Simulation summary

* Cl₉Fe₂Fr₃ (P6₃/mmc, No. 194): r2SCAN+U+rVV10 net magnetic moment 0.00 μB/atom
* NiMoO4 (Cmcm): r2SCAN+U net magnetic moment 0.00 μB/atom
* Ag₆F₁₂Sn (R-3, No. 148): r2SCAN net magnetic moment 0.11 μB/atom
* BiCoIrO₆ (P4₂nm, No. 102): r2SCAN+U net magnetic moment 0.00 μB/atom